DFT results

ZnNi2Cu3 [P6/mmm] by HSE12s -> computed band gap 0.00 eV
BaAsH [P2_1/m] by PBEsol0+SOC -> computed band gap 1.53 eV
TiSi3C4 [P3m1], P = 5 GPa by HSE06 -> computed band gap 1.73 eV
SrB2Se4 [Cccm] by revPBE0 -> computed band gap 3.43 eV